According to r²SCAN+rVV10, Sn single atom + V_Se(top) in free-standing InSe monolayer (remark: not checked against measurements; assumes that the spin changes freely) has a barrier to pass through the sheet from its deepest site of 2.80 eV.
At the rev-vdW-DF2 level, [Al(N(CH3)2)2(acac)](ad) → [Al(N(CH3)2)(acac)](ad) + N(CH3)2(ad) on CoAl(110) (Al/Co termination) (acac: acetylacetonate) (remark: the program warned about an electronic state) shows a Al-N distance in the transition state (breaking bond) of 2.52 Å, a magnitude of the transition state's imaginary frequency (rigid slab) of 168 cm-1, a net Bader charge on the adsorbate in the transition state of -1.13 e and a zero-point correction to the forward barrier of -0.09 eV.
According to harmonic transition-state theory on r²SCAN+rVV10//rev-vdW-DF2, the elementary step NHN* + * → N2* + H* on Ni(111) (remark: the same calculation in rev-vdW-DF2 missed its lab check on barriers) has a log10 of the forward rate constant in s⁻¹ (200 °C) of 8.1, a log10 of the forward rate constant in s⁻¹ (300 °C) of 9.0, a log10 of the forward rate constant in s⁻¹ (400 °C) of 9.6 and a log10 of the backward rate constant in s⁻¹ (300 °C, per site at unit coverages) of -3.2.
According to LAK on r²SCAN geometries, an O atom (bonded to 1 Ga and 2 Zn; 3.05 Å from the defect) at an O vacancy (charge +2; the missing O was bonded to 1 Ga and 2 Zn; nearest metals Zn at 1.9 Å, Ga at 2.4 Å, Zn at 2.5 Å, Ga at 2.8 Å and Zn at 3.6 Å) in amorphous In-Ga-Zn oxide (In:Ga:Zn = 1:3:6) (remark: such values missed their lab check; a learned potential made the glass) has a quadrupole coupling C_Q of ¹⁷O of -5.57 MHz.
At the HSE06-D3(BJ)//r²SCAN+rVV10 level, the etch step (*O)2SiF2 + H2O(g) → (*O)SiF2(OH) + *OH (H2O breaking the Si-O back bond; once the site has reacted with 1 HF) on (101) face of low cristobalite (SiO2) bearing 4.9 F atoms per nm² (1.63 nm² supercell) shows a computed gap of the thin slab with its surface states (before the step) of 8.18 eV, a highest occupied level of the slab (before the step, relative to vacuum) of -10.19 eV, a lowest unoccupied level of the slab (before the step, relative to vacuum) of -2.01 eV, a computed gap of the thin slab with its surface states (at the transition state) of 8.02 eV and a computed gap of the thin slab with its surface states (with the products adsorbed) of 7.93 eV.
At the HSE06 ΔSCF on r²SCAN geometries level, a Ga atom (neighbours O at 1.89, 1.94, 1.97 and 2.00 Å; H at 1.59 Å; nearest metal Ga at 2.79 Å; 1.59 Å from the defect) at interstitial H (charge -1; as H on metal; nearest metals Ga at 1.6 Å, Zn at 1.8 Å, Ga at 2.9 Å, In at 3.0 Å and Ga at 3.2 Å) in amorphous InGaZnO4 (remark: not checked against measurements; a learned potential made the glass; usually not the lowest form at this charge; without the cell's charged background, about 0.2 eV higher per unit of positive charge) shows a core-level Ga 2p binding-energy shift (relative to its element's mean in the defect-free film) of -0.14 eV.
According to rev-vdW-DF2, the H2S adsorption complex on clean Nb(110) (molecularly adsorbed at 0.81 per nm²) (remark: at best metastable, as a reacted form is lower in r2SCAN+rVV10) has a shortest bond from adsorbate S to surface Nb of 2.54 Å.
According to r²SCAN + T-matrix and Boltzmann transport, a Mn dopant on a Mg site in MgO (+2 charge state with 3 unpaired e⁻, excluding scattering by free carriers) (remark: this method missed its lab check on dopants that give free carriers; the defect's scattering is probably a little low; leaves out scattering by the defect's spin or reorientation) has a lattice thermal conductivity at 300 K (1e17 defects/cm³) of 53.8 W/(m K), a lattice thermal conductivity at 300 K (1e18 defects/cm³) of 53.6 W/(m K), a lattice thermal conductivity at 300 K (1e19 defects/cm³) of 52.5 W/(m K), a lattice thermal conductivity at 300 K (1e20 defects/cm³) of 44.5 W/(m K) and a lattice thermal conductivity at 300 K (1e21 defects/cm³) of 26.0 W/(m K).
At the r²SCAN on r²SCAN+rVV10 geometries level, a surface O atom (bonded to 3 Al, and to Hf of the adsorbate; 1.8 Å below the adsorbate-free surface's top heavy atom) beside intact adsorbed HfCl4 on a-Al2O3 with OH coverage of 7.2 nm⁻² (coverage = 0.90/nm2) (remark: one small patch, and a learned potential made the glass; the surface is metastable, as it has a lower form; a bond of the surface opens) shows a Bader charge of O (ground state) of -1.60 e and a Bader charge of O (with the core hole, counting its charge) of -0.94 e.
According to ωB97M-V//ωB97X-D3(BJ), the gas-phase dissociation Si(NEt2)⁻ → Si⁻ + NEt2 (remark: not checked against measurements; a ground state's spin is unsure; more diffuse functions might bind the anion more) has a dissociation energy at 0 K of 2.67 eV.
At the r²SCAN+rVV10 level, an SnS-type monolayer of SnSe (at -2% biaxial strain, relaxed from a polar start) (remark: not checked against measurements) shows a lattice constant along the armchair axis of 4.392 Å, a lattice constant along the zigzag axis of 4.092 Å, a thickness between its outer atomic planes of 3.03 Å, a polar displacement of the metals along the armchair axis of 0.301 Å, an in-plane 2D polarization of 279 pC/m and an effective charge of a metal atom over its polar displacement of 5.2 e.
According to rev-vdW-DF2, an adsorbate layer of AlCl on RuAl(100) with Al termination (1.07 nm² surface supercell) has a work function (9.3 per nm²) of 5.06 eV.
According to DD-r²SCAN, a Tc dopant on a Hf site in monoclinic HfO2 (space group P21/c, monoclinic) (μ_tot(q = +3) = 0 μB, μ_tot(q = +2) = 1 μB) (remark: such values missed their lab check) has a vertical emission energy if radiative (electron capture at charge +3) of 4.94 eV.
At the r²SCAN level, ZrO2 with the monoclinic P21/c structure and dual cation substitution by Al (12.5%) and Ta (12.5%) (fully relaxed, single Zr24Al4Ta4O64 SQS) shows a mean static permittivity (at fixed strain) of 21.0, a lowest principal static permittivity (at fixed strain) of 17.7, a middle principal static permittivity (at fixed strain) of 21.6 and a highest principal static permittivity (at fixed strain) of 23.9.
According to harmonic transition-state theory on RPBE//rev-vdW-DF2, Si3H8(a) → SiH3SiH2SiH2(a) + H(a) on the Si-terminated (110) face of Mo3Si (remark: an adsorbate has partly split; it probably has a faster way to split) has a log10 of the backward rate constant in s⁻¹ (300 °C, per site at unit coverages) of 11.6.
At the LAK on r²SCAN geometries level, an O atom (bonded to 1 Ga and 2 Zn; 3.13 Å from the defect) at interstitial H (charge -1; as H on metal; nearest metals Zn at 1.7 Å, Zn at 1.8 Å, Zn at 2.4 Å, Zn at 2.6 Å and Zn at 2.6 Å) in amorphous In-Ga-Zn-O (In:Ga:Zn = 1:1:4) (remark: such values missed their lab check; a learned potential made the glass; usually not the lowest form at this charge) shows a quadrupole coupling C_Q of ¹⁷O of 4.48 MHz.
At the PBE0-D3(BJ)//ωB97X-D3(BJ) level, gas-phase negative ion formation via e⁻ + CoCl2Br → CoClBr⁻ + Cl (remark: not checked against measurements) shows a thermochemical threshold energy at 0 K of -0.51 eV.
At the r²SCAN-D4/SMD//B3LYP-D4 level, the H3PO4-assisted Si(NH2)2(OH)-NHSiH3 + H2O reaction (aqueous Si–N cleavage, silicon nitride cluster model) (plus 3 explicit H2O, etchant conc. 1 M, proceeding associatively) (remark: this method missed its lab check; the change with temperature is unreliable; probably overstates the barrier, as another protonated group would leave first; ωB97M-V's Si-N barriers are far below those from measured etch rates) shows a log10 of the Eyring rate per bond in s⁻¹ (80 °C, 1 mol/L of etchant) of 6.5 and a log10 of the Eyring rate per bond in s⁻¹ (160 °C, 1 mol/L of etchant) of 7.7.
According to CCSD(T)//ωB97X-D3(BJ), the gas-phase dissociation GeH3(SH) → GeH3 + SH (remark: not checked against measurements) has a bond dissociation energy at 0 K of 3.29 eV.
At the PBE0-D3(BJ)//ωB97X-D3(BJ) level, dissociative electron attachment to gas-phase TiF2(OH)2 forming OH⁻ and TiF2(OH) (remark: not checked against measurements) shows a thermochemical threshold energy at 0 K of 2.84 eV.
At the r²SCAN+rVV10 level, zinc blende GaN with Zn on 33.3% of the cation sites and Nb on 16.7% of the cation sites (stress-free, one quasi-random Ga24Zn16Nb8N48 cell) shows an effective coordination number of N of 3.8 and a mean bond length of N of 1.970 Å.
At the LAK + Boltzmann transport with a constant mean free path level, ZrReSi (space group P-62m, hexagonal) (after r2SCAN structural relaxation) (remark: not checked against measurements) shows a transverse orbital magnetoresistance Δρ/ρ (averaged over three axes, with field times mean free path at 100 T nm) of 1.2 %, a transverse orbital magnetoresistance Δρ/ρ (averaged over three axes, with field times mean free path at 1000 T nm) of 29 %, a longitudinal orbital magnetoresistance Δρ/ρ (averaged over three axes, with field times mean free path at 100 T nm) of 0.63 % and a longitudinal orbital magnetoresistance Δρ/ρ (averaged over three axes, with field times mean free path at 1000 T nm) of 8.6 %.
According to r²SCAN+rVV10, nitrogen-doped polar orthorhombic ZrO2 (space group Pca2_1), N on 3.12% of anion sites, compensating V_O on 1.56% of O sites (epitaxial (001) film, 0% in-plane biaxial strain, Zr32O61N2 supercell, single domain, 1 = long axis, 3 = direction of P with fluorite as reference) has a clamped-ion piezoelectric constant e33 of 0.63 C/m², an internal-strain part of the piezoelectric constant e33 of -1.89 C/m² and a clamped-ion elastic constant C33 of 426 GPa.
According to r²SCAN+rVV10, a 6-atom Rh cluster on bare β-Si3N4(0001) (remark: the surface is metastable, as it has a lower form; this method missed its lab check; reactions weren't searched for, so a lower one may exist) has an energy of a form that breaks surface bonds, relative to the lowest intact form of -0.33 eV.
According to ωB97X-D3(BJ), gaseous MoF5(NCO) (name: pentafluoro(isocyanato)molybdenum) has a zero-point energy of 0.709 eV.
According to B2GP-PLYP-D3(BJ)//ωB97X-D3(BJ), the gas-phase dissociative ionization e⁻ + SiMe2(NEt2) → SiMe(NEt2) + CH3⁺ + 2 e⁻ (remark: not checked against measurements) has a thermochemical threshold energy at 0 K of 11.79 eV.
At the HSE06 on r²SCAN geometries level, an O atom (bonded to 4 In; 2.70 Å from the defect) at interstitial H (charge -1; as H on metal; nearest metals In at 1.9 Å, In at 1.9 Å, Zn at 2.7 Å, In at 3.2 Å and In at 3.3 Å) in amorphous In-Ga-Zn-O (In:Ga:Zn = 3:2:1) (remark: such values missed their lab check; a learned potential made the glass; usually not the lowest form at this charge) shows a quadrupole coupling C_Q of ¹⁷O of -3.49 MHz.
According to PBEsol, tetragonal (P42/nmc) ZrO2 co-doped with 6.25 at.% Y and 6.25 at.% Ta (cation basis) (fully relaxed, single Zr28Y2Ta2O64 SQS) (remark: the same calculation in r2SCAN+rVV10 missed its lab check) has an energy relative to the polar Pca21 phase of 17.7 meV per formula unit.
At the optB88-vdW//rev-vdW-DF2 level, breakdown of CCHO already adsorbed on ruthenium (0001) into HCO* and adsorbed C (remark: the same calculation in rev-vdW-DF2 missed its lab check) shows an activation barrier from the adsorbed reactant of 0.56 eV.
At the LDA level, tetragonal (P42/nmc) HfO2 with Ga on 18.8% of the cation sites and compensating vacancies on 4.69% of the O sites (stress-free, one quasi-random Hf26Ga6O61 cell) (remark: the same calculation in r2SCAN+rVV10 missed its lab check; the tetragonal cell is distorted, and is tetragonal only on average) shows an energy relative to the polar Pca21 phase of -51.3 meV per formula unit.
At the rev-vdW-DF2 level, the band of the antisymmetric Si-Cl stretch of Cl bonded to Si (one mode per cell) at the reacting site after the step SiCl2(g) → SiCl2* (at the two atoms of one dimer (bare Si and bare Si)) on bare silicon (001) surface with a 2×1 reconstruction (2.4 nm² supercell) (remark: the product may have lower forms) shows a mean length of the stretching bonds of 2.068 Å.
At the ωB97M-V//ωB97X-D3(BJ) level, the gas-phase electron-impact dissociative ionization TeO2(OH) + e⁻ → OH⁺ + TeO2 + 2e⁻ (remark: not checked against measurements) shows a thermochemical threshold energy at 0 K of 14.64 eV.